r²SCAN+rVV10//rev-vdW-DF2 gives Al(CH$_{3}$)$_{3}$F* + PtF$_{5}$* → Al(CH$_{3}$)$_{2}$F* + Pt(CH$_{3}$)F$_{5}$* on Pt(111) (remark: this method puts whole depositions too far uphill; a bond is so stretched that an adsorbate may be little more than its pieces) a surface reaction energy ΔE, each adsorbate in its own cell of -0.60 eV. r²SCAN gives an In atom (bonded to 5 O; to 6 O without the defect; 2.48 Å from the defect) at an O vacancy holding two H (charge +2; as one H on metal and a hydroxyl; the missing O was bonded to 2 In and 1 Zn; nearest metals Zn at 1.8 Å, In at 2.2 Å, In at 2.5 Å, In at 3.4 Å and In at 3.4 Å) in amorphous In-Zn oxide (In:Zn = 5:1) (remark: not checked against measurements; a learned potential made the glass; without the cell's charged background, about 0.2 eV higher per unit of positive charge; with the core hole its sign may differ) an initial-state ΔBE(In 1s) vs. the In mean in the defect-free film of 0.48 eV and an In 1s binding energy shift without final-state effects, relative to the same atom in the absence of the defect of 0.51 eV. HISS gives substitutional Re on the Ga site (ReGa) in beta-gallium sesquioxide (Ga site with O coordination number 6 and average bond distance 2.00 Å, supercell moment 0 μB for charge +4, 1 μB for charge +3, metastable atomic arrangement for charge +4) (remark: the host also self-traps holes; such values missed their lab check) a vertical photoionization energy for hole emission from charge state +4 of 2.05 eV. GGA-PBEsol predicts that vanadium hopping between interstitial positions in 3C-carborundum (path: the lowest for long-range travel, charge +2) (remark: a change of spin could lower the barrier; a rival form or path lies close; not checked against measurements) has a lowest principal value of the migration dipole tensor, P$_{saddle}$ − ⟨P$_{ground}$⟩ with the ground state averaged over its orientations (positive when it dilates the lattice) of -12.3 eV, an intermediate principal value of the saddle-point elastic dipole tensor relative to the orientation-averaged ground state (positive = expansive) of 3.3 eV and a largest eigenvalue of ΔP$_{ij}$ = P$_{ij}$(saddle) − ⟨P$_{ij}$(ground state)⟩ averaged over orientations (positive for lattice expansion) of 18.0 eV. HSE06 on r²SCAN geometries predicts that GaP (F-43m) with C on 3.12% of the P sites (7.7×10²⁰ cm⁻³) (periodic array of neutral dopants, at the undoped r2SCAN lattice, no spin-orbit coupling) (remark: not checked against measurements) has an energy shift of the top of the valence band on doping, with the cores of the host atoms lined up of 0.071 eV, an unfolded spectral weight of the valence band maximum of 99 %, a proportion of the VBM wavefunction residing on C of 2.1 %, a CBM shift upon doping, with host-core alignment of 0.050 eV, a conduction-band-edge spectral weight after doping of 98 % and a projection of the CBM state onto C of 0.4 %. PBEsol ΔSCF on HSE06 geometries predicts that a Hf atom (bonded to 5 O at 2.00 to 2.19 Å and 1 N at 2.17 Å; bonded to the added N; 1.5 Å into the amorphous HfO2 from the interface) at N on O's site with added H (charge 0; 0.9 Å into the amorphous In3GaZn2O8 from the interface) in a stack of a-HfO$_{2}$ on a-In$_{3}$GaZn$_{2}$O$_{8}$ (remark: atoms' shifts narrowly missed their lab check; one small model of the interface; the frozen core made Hf's shifts 21% too large in test molecules) has a ΔE$_{B}$(Hf 4f) referenced to the average line position inside the a-HfO$_{2}$ layer without the defect of -0.33 eV, an initial-state contribution to the Hf 4f core-level shift relative to the mean line position inside defect-free amorphous HfO$_{2}$ of -0.34 eV and a core-hole screening part of the hafnium 4f XPS peak shift from the mean position inside the defect-free amorphous HfO$_{2}$ layer of 0.01 eV. rev-vdW-DF2 predicts that a layer of atomic N on the Si-terminated MnP-type RhSi(011) surface (axes b < a < c, 10.1 N atoms/nm²) (remark: this method missed its lab check on pure metals; metastable, as a structure with a displaced host atom lies over 1 eV lower) has an average adsorption energy per N atom relative to NH$_{3}$(g) − 3/2 H$_{2}$(g), negative if exothermic of 1.34 eV. PBE0-D3(BJ)/SMD//B3LYP-D4 with no outer waters predicts that the aqueous conversion of [Sc(C6H4O2)2(H2O)2]⁻ (distorted octahedral, singlet, ligand bound by 4 phenolic O) to [Sc(C6H4O2)2(H2O)3]⁻ (octahedral, singlet, ligand bound by 3 phenolic O) (balanced by liquid water; ligand, in any protonation state: catecholate) (remark: not checked against measurements) has a Gibbs energy change under standard-state conditions at 25 °C of 27.6 kJ mol⁻¹.